First-principles data

Sr₂Pd₂Mn₂Si₃Ge (No. 5) | DFT (r2SCAN) (remark: doubtful) | max. Γ phonon freq. (computed cell): 308.7 cm^-1 | alloy formation enthalpy from the I-4m2 parent compounds SrPdMnGe₂ and SrPdMnSi₂: -1.111 meV atom⁻¹
InAlGa₂P₃As (No. 6) | DFT (r2SCAN) | max. Γ phonon freq. (computed cell): 430.3 cm^-1 | alloy formation enthalpy from the Amm2 parent compounds InGa₃P₃As and InAl₃P₃As: -0.266 meV atom⁻¹